First-principles data

| Formula | Space group | System | Functional | ¹⁴N isotropic hyperfine coupling constant [MHz] | Dipolar hyperfine coupling T of ¹⁴N (A∥ = A_iso + 2T) [MHz] | e²Qq/h (¹⁴N) [MHz] | Voronoi spin population of the atom [electrons] |
|---|---|---|---|---|---|---|---|
| beta-Si3N4 | P63/m | Rh on Si's site, charge -1, spin 1, about C1 symmetry, nucleus: N with 2 Si at 1.65 to 1.66 Å and 1 Rh at 2.05 Å, 2.05 Å from the atom with the most spin | PBEsol on HSE06 geometries | 12.2 | 3.36 | -1.58 | 0.183 |